Calculated properties

According to LDA+SOC, γ′-Co3Ti has a magnetization M of 0.09 Bohr magnetons per atom.